Simulation summary

Q: What does PBEsol+DMFT at 600 K, paramagnetic give for γ-sodium ferrite?
A: The maximum instantaneous local moment along a single axis (DMFT) is 4.69 Bohr magnetons, the largest screened local moment along one axis from paramagnetic DMFT is 4.7 Bohr magnetons and the DMFT band gap in the paramagnetic phase is 3.9 eV.